[ωB97M-V//ωB97X-D3(BJ)] post-reaction complex for the gas-phase ligand metathesis PtF6 + Al(CH3)2Cl → PtClF5 + Al(CH3)2F, triplet spin state (remark: not checked against measurements; strong spin-orbit coupling is left out): enthalpy change from the free reactants at 298 K = -460.6 kJ mol⁻¹
[PW6B95-D3(BJ)//ωB97X-D3(BJ)] an intermediate of the gas-phase ligand exchange Sc(Me-amd)Cp2 + BH3 → ScHCp2 + BH2N(C(CH3)(NCH3))(CH3), singlet, with both the old and the new bonds; Me-amd: N,N'-dimethylacetamidinate (remark: not checked against measurements): enthalpy change from the free reactants at 298 K = -165.7 kJ mol⁻¹
[PBE0-D3(BJ)//ωB97X-D3(BJ)] entrance-channel complex for gas-phase formation of Rh(GeH3)(CO)4 from RhH(CO)4 and GeH2 by insertion, multiplicity: singlet (remark: not checked against measurements): enthalpy change from the free reactants at 298 K = -64.7 kJ mol⁻¹
[PBE0-D3(BJ)//ωB97X-D3(BJ)] post-reaction complex for the gas-phase ligand metathesis IrH2F4 + AlH3 → IrH3F3 + AlH2F, in the doublet electronic state (remark: not checked against measurements; a species has a lower, rearranged form; strong spin-orbit coupling is left out): enthalpy change from the free reactants at 298 K = -502.0 kJ mol⁻¹
[PBE0-D3(BJ)//ωB97X-D3(BJ)] reactant complex of the gas-phase oxidative addition MoHCp(CO)2 + CH3OH → MoH2(CH3O)Cp(CO)2, multiplicity: singlet (remark: not checked against measurements): enthalpy change from the free reactants at 298 K = -91.2 kJ mol⁻¹
[ωB97M-V//ωB97X-D3(BJ)] the reactant complex of the gas-phase abstraction Ti(CH3)Cl3 + OH → Ti(CH2)Cl3 + H2O, doublet (remark: not checked against measurements): enthalpy change from the free reactants at 298 K = -87.8 kJ mol⁻¹
[r²SCAN-D4//ωB97X-D3(BJ)] reactant complex of the gas-phase oxidative addition Ru(acac)2(CO) + CH3CH2I → Ru(C2H5)(acac)2I(CO), singlet; acac: acetylacetonate (remark: not checked against measurements): enthalpy change from the free reactants at 298 K = -78.9 kJ mol⁻¹
[PW6B95-D3(BJ)//ωB97X-D3(BJ)] an intermediate of the gas-phase oxidative addition Rh(hfac)(CO) + HCl → RhH(hfac)Cl(CO), singlet, with both the old and the new bonds; hfac: hexafluoroacetylacetonate (remark: not checked against measurements): enthalpy change from the free reactants at 298 K = -68.5 kJ mol⁻¹
[ωB97M-V//ωB97X-D3(BJ)] product complex (PC) of the gas-phase protolysis reaction Hf(N(CH3)2)4 + CH3OH → Hf(N(CH3)2)3(CH3O) + HN(CH3)2, multiplicity: singlet (remark: not checked against measurements): enthalpy change from the free reactants at 298 K = -141.4 kJ mol⁻¹
[ωB97M-V//ωB97X-D3(BJ)] the reactant complex of the gas-phase reaction Mo(MeCp)(CO)(NO) + Si(CH3)(OSiH3)3 → Mo(Si(OSiH3)3)(MeCp)(CH3)(CO)(NO), singlet; second reactant: a molecular model of a methyl; surface modeled: a low-k organosilicate (remark: not checked against measurements): enthalpy change from the free reactants at 298 K = -171.0 kJ mol⁻¹
[ωB97M-V//ωB97X-D3(BJ)] intermediate in the gas-phase ligand-exchange reaction CoCl2 + AlI3 → CoClI + AlClI2, quartet, with both the old and the new bonds (remark: not checked against measurements): enthalpy change from the free reactants at 298 K = -157.1 kJ mol⁻¹
[PW6B95-D3(BJ)//ωB97X-D3(BJ) (ωB97X-V for some structures)] post-reaction complex for the gas-phase ligand metathesis RuF5 + Al(C2H5)3 → Ru(C2H5)F4 + Al(C2H5)2F, quartet PES (remark: not checked against measurements): enthalpy change from the free reactants at 298 K = -531.2 kJ mol⁻¹
[r²SCAN-D4//ωB97X-D3(BJ)] product complex of the gas-phase ligand exchange Ni(dmap)2 + SiH(CH3)3 → NiH(dmap) + Si(CH3)3(OCH(CH2N(CH3)2)(CH3)), singlet; dmap: 1-dimethylamino-2-propoxide (remark: not checked against measurements): enthalpy change from the free reactants at 298 K = -37.9 kJ mol⁻¹
[r²SCAN-D4//ωB97X-D3(BJ)] reactant-side complex (gas-phase protolysis, W(CH3)5(NH2) + NH3 → W(CH3)4(NH2)2 + CH4), multiplicity: singlet (remark: not checked against measurements): enthalpy change from the free reactants at 298 K = -32.1 kJ mol⁻¹
[PBE0-D3(BJ)//ωB97X-D3(BJ)] reactant-side complex in the gas-phase protolytic ligand exchange IrCl3 + (CH3)2NNH2 → Ir(CH3N(CH3)NH)Cl2 + HCl, triplet spin state (remark: not checked against measurements; strong spin-orbit coupling is left out): enthalpy change from the free reactants at 298 K = -177.3 kJ mol⁻¹
[PW6B95-D3(BJ)//ωB97X-D3(BJ)] reactant-side complex (gas-phase protolysis, TaH3F2 + H2 → TaH4F + HF), multiplicity: singlet (remark: not checked against measurements): enthalpy change from the free reactants at 298 K = -3.8 kJ mol⁻¹
[r²SCAN-D4//ωB97X-D3(BJ)] reactant complex of the gas-phase ligand exchange Cu(hfac)(cod) + BH3 → CuH(cod) + BH2OC(CF3)(CHC(CF3)(O)), singlet; cod: 1,5-cyclooctadiene, hfac: hexafluoroacetylacetonate (remark: not checked against measurements): enthalpy change from the free reactants at 298 K = -56.4 kJ mol⁻¹
[PW6B95-D3(BJ)//ωB97X-D3(BJ)] reactant complex of the gas-phase protolysis Pt(CH3)2(cod) + (CH3)2NNH2 → Pt(CH3N(CH3)NH)(CH3)(cod) + CH4, singlet; cod: 1,5-cyclooctadiene (remark: not checked against measurements): enthalpy change from the free reactants at 298 K = -28.6 kJ mol⁻¹
[r²SCAN-D4//ωB97X-D3(BJ)] reactant complex of the gas-phase reaction Hf(CH3)2Cp2 + HOSiH2OSiH2OH → Hf(OSiH2OSiH2OH)(CH3)2Cp + CpH, singlet; path: direct proton transfer from the second OH; second reactant: a molecular model of a pair of neighbouring silanols; surface modeled: silica (remark: not checked against measurements): enthalpy change from the free reactants at 298 K = -27.7 kJ mol⁻¹